Computed values

Within r2SCAN+rVV10, the Cl$_{\mathrm{S}}$ defect (site 4 of 5) in triclinic Ba$_{4}$Se$_{3}$S$_{5}$ (#1) (1 out of 15) is found to have a computed maximum gap around the Fermi energy of 0.392 eV and a computed HOMO-LUMO gap of 0.000 eV.

The v$_{\mathrm{Sn}}^{×}$ defect (site 2 of 2) in orthorhombic Sn$_{4}$Ge$_{2}$HfSiO$_{16}$ (#69) (relative to the pure elements, supercell of 24 atoms) was studied in PBE (remark: doubtful), where its formation energy equals 10.88 eV.

The v$_{\mathrm{Nb}}^{×}$ defect in tetragonal TaNbTe$_{8}$ (#89) (relative to the pure elements, supercell of 40 atoms) was studied in PBEsol, where its formation energy equals 2.26 eV.

The Ta$_{\mathrm{Zr}}$ defect in hexagonal zirconium trichloride (#193) (1 out of 6) was studied in PBE+D3(BJ), where its ΔE$_{sub}$ equals 3.01 eV.

Within r2SCAN, Co6NiPdSi8 (R3) is found to have an average volume per atom of 11.0 Å3/atom.

a (001)-oriented β-TaNO surface (t$_{film}$ = 7.6 Å) was studied in LDA, where its surface energy per unit area equals 2.13 J/m2.

a (11-20)-oriented hexagonal Mg$_{2}$Cl$_{3}$Br surface (#187) (t$_{film}$ = 10.8 Å) was studied in HSE03, where its computed minimum direct energy gap equals 4.024 eV.

As measured, bulk SrO (Fm-3m) has a band gap of 5.8 eV. The (001) surface of rock-salt SrO (Fm-3m) (13.0 Å film) was studied in PBEsol, where its computed band gap equals 2.55 eV.

The v$_{\mathrm{Ga}}^{×}$ defect (site 4 of 5) in triclinic InGa$_{5}$As$_{6}$ (#1) (relative to the pure elements, supercell of 24 atoms) was studied in PBE (remark: doubtful: it includes the strain energy of another functional's geometry), where its formation energy equals 2.64 eV.

a (001)-oriented tetragonal tantalum disilicide surface (#139) (t$_{film}$ = 4.1 Å) was studied in PBE (remark: doubtful: it includes the strain energy of another functional's geometry), where its surface energy per unit area equals 2.01 J/m2.

The Bi$_{\mathrm{Se}}$ defect (site 1 of 2) in trigonal Mo$_{2}$S$_{2}$SeTe (#156) (1 out of 6) was studied in r2SCAN+rVV10 (remark: doubtful), where its total spin magnetic moment of the cell equals 0.500 μ_B and its maximum local spin moment equals 0.086 μ_B.

Within MACE-MPA-0 (machine-learned potential), orthorhombic Ni$_{5}$AgIn$_{6}$ (#47) is found to have a ΔH$_{f}$ of -0.13 eV per atom.